DFT results

Au2 In1 La1(10-10) (space group P63/mmc), 12.5 Å thick layer by PBEsol → surface energy per unit area 1.2 J/m²
silver indium diselenide (AgInSe2) (space group R-3m) by PBEsol → cell length a 3.942 angstrom, c 19.33 angstrom [measured: a = 3.947, c = 19.884 Å (α-NaFeO2 type, 300 K, metastable high-pressure phase at 1 bar)]
Li2Sb (space group P31c), Cd substituting for Li (13-fold site), 1 in 36 by PBEsol → energy of substitution 0.6 eV
S2 Sn1 Sr1 (space group P21/m) by HISS → calculated direct band gap 0.857 eV
H6 K2 Mn1(110) (space group Fm-3m), 5.7 Å thick layer by r²SCAN+SOC → maximum site-projected spin moment 3.137 μB, maximum absolute local orbital moment 0.003 μB
Dy2CuGa (space group P4/mmm) by r2SCAN (remark: not the ground state) → magnetization M 2.5 Bohr magnetons per atom
reznitskyite (CaMgVO4F), Ag incorporated on the Ca sublattice (Ag(Ca)), 1 in every 4 substituted by r2SCAN → total magnetization of the cell 1 μB, maximum site-projected spin moment 0.481 μB
Ge1 O4 Ti1(110) (space group C2/m), 7.0 Å thick layer by rigid-ion Morse (force field) → surface energy per unit area 1.4 J/m²
Br1 I1 K1 Rb1(110) (space group P4/mmm), 3.5 Å thick layer by PBEsol → IP 5.7 eV
Sn3Si2 (space group Imma) by GFN1-xTB (tight binding) → Debye temperature from elastic wave velocities 227.0 K
Co1 Ir2 Mn1(100) (space group I-4m2), 3.6 Å thick layer by PBEsol → surface energy per unit area 3.0 J/m²
Ag2 Hg1 S3 Se1 Si1(010) (space group Cm), 11.8 Å thick layer by SCAN+rVV10 (remark: doubtful: it includes the strain energy of another functional's geometry) → surface energy per unit area 0.4 J/m²
Co1 Ni4 Pt4 (space group I4/mmm) by r2SCAN → DOS near EF (about ±0.2 eV) 0.988 states/eV per atom, spin polarisation near the Fermi level -63.82 %, maximum site-projected spin moment 2.145 μB
C5 Ge2 Si3, 2D sheet by LDA → DOS near EF (about ±0.4 eV) 0.119 states/eV per atom
Au1 Pd3 Zn4 (space group P4/mmm), Hg incorporated on the Au sublattice (Hg(Au)), 1 in every 4 substituted by PBEsol → DOS near EF (about ±0.4 eV) 0.282 states/eV per atom
F6 Mn1 Rb2 V1 (space group Fm-3m) by N12 → calculated widest DOS gap near the Fermi level EF 0.835 eV, calculated HOMO-LUMO energy gap ΔEHL 0.835 eV
Cu2 Hf1 S4 Zn1 (space group P-42m) by SevenNet-0 (machine-learned potential) → formation energy -0.8 eV atom⁻¹
Se2 Ta1 Te2 Zr1 (space group P-3m1), Nb incorporated on the Ta sublattice (Nb(Ta)), x_Nb = 14.3% by r²SCAN+D3(BJ) (remark: doubtful: the cells may differ in a second way, such as a distortion that only some of them made, so their differences needn't come from the stated change) → DOS near EF (about ±0.4 eV) 0.382 states/eV per atom
Sb3 Sn1 Te6 (space group Cm) by HSE06+D3(BJ) → DOS near EF (about ±0.2 eV) 0.280 states/eV per atom
In1 La1 Pd1(10-10) (space group P-62m), 6.6 Å thick layer by r2SCAN → work function Φ 2.6 eV
Co1 V7 (space group Im-3m) by r2SCAN → cell length a 5.877 angstrom
Ni1 Se6 V2 (space group C2/m), 2D sheet, 2 monolayers by SG4 → work function Φ 5.1 eV
Rh2 Sn1 Y1(100) (space group I4/mmm), 11.1 Å thick layer by r²SCAN+SOC → DOS near EF (about ±0.2 eV) 0.388 states/eV per atom
Pt2 S1 Se5 Ti1 (space group P3m1), neutral Pt vacancy (V(Pt)) (next to 6 Se), relative to the pure elements, supercell of 36 atoms by rVV10 → energy of formation 2.9 eV
Ge6Si5C (space group Pm), P substituting for Si (site 2 of 5), 1 in 10 by r2SCAN → cell length a 6.603 angstrom, unit-cell parameter b 3.832 angstrom, c 9.281 angstrom, ⟨d⟩ from the doped site to its 4 NNs 2.376 angstrom, volume change per atom -0.438 %
Al3 Co1 Ni3(100) (space group Imm2), 4.0 Å thick layer by r²SCAN+rVV10 → work function Φ 4.3 eV
Tl2Pd3Se4 (space group Fmmm), (001) surface, 12.0 Å film by r2SCAN → average nearest-neighbor distance 2.668 angstrom, geometric slab thickness excluding atomic radii 9.528 angstrom, smallest interatomic separation 2.465 angstrom
F4 La2 S2 Sr1 (space group I4/mmm), Ba incorporated on the La sublattice (Ba(La)), 1 in every 10 substituted by r2SCAN (remark: doubtful: the moment doesn't fit the electron count, so bands are partly filled on this k-mesh) → total magnetization of the cell 0.555 μB, maximum site-projected spin moment 0.056 μB
Ba1 Ga3 Pt1 (space group C2/c) by r2SCAN → DOS near EF (about ±0.4 eV) 0.413 states/eV per atom
As1 Ca1 N1 Sr2 (space group Imma), S incorporated on the As sublattice (S(As)), 1 in every 6 substituted by r²SCAN+D3(BJ) (remark: doubtful) → total magnetization of the cell 0.105 μB, maximum site-projected spin moment 0.003 μB
Ca2 Mn1 Pd9 (space group P4/mmm), neutral Ca-on-Pd antisite defect (Ca(Pd)) (site 2 of 4), relative to the pure elements, supercell of 24 atoms by PBEsol → energy of formation -0.3 eV
thallium tin trichloride (TlSnCl3) (space group R3c), neutral Tl vacancy (V(Tl)), 30-atom simulation cell by r2SCAN (remark: doubtful: it relaxed to a cell whose proportions differ from the given one's by over 8%) → calculated widest DOS gap near the Fermi level EF 2.395 eV, calculated HOMO-LUMO energy gap ΔEHL 0.000 eV